Task: estimate the r2SCAN+rVV10 result for the (10-13) surface of Rh2IrTe3 (P63/mmc).
Answer: surface energy 0.72 J/m²